LAK on r2SCAN geometries run on underdense amorphous InGaZnO4 of density 5.24 g/cm³, H atom (neighbours Zn at 1.69 Å (which has 3 O), Zn at 1.81 Å (4 O); nearest O at 2.65 and 2.85 Å) at interstitial H (charge -1; as H on metal; nearest metals Zn at 1.7 Å, Zn at 1.8 Å, In at 3.1 Å, In at 3.4 Å and Zn at 3.7 Å) (remark: such values missed their lab check, which had only other elements; a learned potential made the glass; the structure isn't a minimum in HSE06; usually not the lowest form at this charge; includes a lasting rearrangement of the glass) finished: NQCC C_Q for ²H = 0.066 MHz, asymmetry parameter η of the electric field gradient tensor = 0.10